First-principles data

Compound & Space group & System & Theory & Remark & Result \\
\hline
ThOI2 & R3m & sheet, 1 layer & r²SCAN+D3(BJ)-ATM & - & conduction band minimum below the vacuum level 4.07 eV \\
Y$_{3}$Ag$_{3}$Si$_{2}$Ge & P31m & As-for-Si substitution (As$_{Si}$), substituted fraction x = 1/6 & PET-MAD-S 1.6 (machine-learned potential) & - & substitution energy E$_{sub}$ -1.06 eV \\
YInAl$_{6}$N$_{8}$ & Pm & neutral vacancy on the N sublattice (V$_{N}$) (site 7 of 8), 32-atom simulation cell & r2SCAN meta-GGA & - & avg. 1NN radial relaxation around the defect (+ outward, − inward) 0.049 Å; largest displacement of a host atom 0.183 Å \\
Mg2Sn5 & P4/mbm & - & PET-MAD-S 1.6 (machine-learned potential) & - & mean atomic volume 25.1 Å³/atom \\
Ba$_{3}$ScNb$_{2}$O$_{9}$ & P$\bar{3}$m1 & neutral vacancy on the Nb sublattice (V$_{Nb}$), 30-atom supercell, referenced to the pure elements & DFT (PBEsol) & - & defect formation enthalpy ΔH$_{f}$ 12.10 eV \\
Hf₂PdZnGe₂ & Pmc2₁ & Al_Zn center, site fraction 1/4 & r²SCAN+SOC & - & DOS near E$_{F}$ (about ±0.4 eV) 0.484 states/eV per atom \\
HfMoCr$_{4}$ & F$\bar{4}$3m & - & AM05 & - & DOS near E$_{F}$ (about ±0.4 eV) 1.119 states/eV per atom \\
ordered ZrIn$_{0.5}$Al$_{0.5}$ & I4/mmm & - & HSE06 hybrid DFT & doubtful: it includes the strain energy of another functional's geometry & ΔH$_{f}$ -0.44 eV per atom \\
Ca$_{4}$PtAu(101) surface & P4/mmm & t$_{film}$ = 4.0 Å & r²SCAN+D3(BJ) & - & surface energy 0.65 J m⁻² \\
Ni$_{7}$Sn & Fm$\bar{3}$m & - & HISS & - & largest local spin magnetic moment μ$_{spin}$ 0.892 Bohr magnetons \\
NiBi$_{2}$O$_{6}$(001) surface & P4$_{2}$/mnm & t$_{film}$ = 19.5 Å & DFT (PBEsol) & - & DOS near E$_{F}$ (about ±0.2 eV) 0.402 states/eV per atom; spin polarisation near the Fermi level 0.07 % \\
Ag5PS4Cl2 & Cm & - & r2SCAN meta-GGA & - & a-axis length 6.205 Å; unit-cell parameter b 11.21 Å; unit cell dimension c 7.408 Å \\
ordered Hf$_{0.5}$Ti$_{0.5}$Se$_{1.5}$Te$_{0.5}$ & Pm & neutral vacancy on the Se sublattice (V$_{Se}$) (site 1 of 3), 24-atom simulation cell & r²SCAN+D3(BJ) & - & avg. 1NN radial relaxation around the defect (+ outward, − inward) 0.359 Å; largest displacement of a host atom 0.404 Å \\
BaSr$_{3}$Pd & I4mm & - & DFT (PBEsol) & - & incompressibility 16 GPa \\
Te$_{2}$AsPS & C2/m & - & PET-OMAD-S+D3(BJ) (machine-learned potential) & - & mean atomic volume 22.2 Å³/atom \\
Fr3Y2LuS6 & C2/m & - & HSE06 hybrid DFT & - & shear modulus (VRH average) 26.96 GPa; Young's modulus (Voigt–Reuss–Hill average) 67.18 GPa; energy relative to the composition-weighted average of FrLuS$_{2}$ and FrYS$_{2}$ in their R$\bar{3}$m forms 0.551 meV/atom; Poisson's ratio (Voigt–Reuss–Hill average) 0.246; longitudinal wave velocity of the polycrystalline aggregate 3.746 km/s; speed of sound (shear waves, polycrystal) 2.174 km/s \\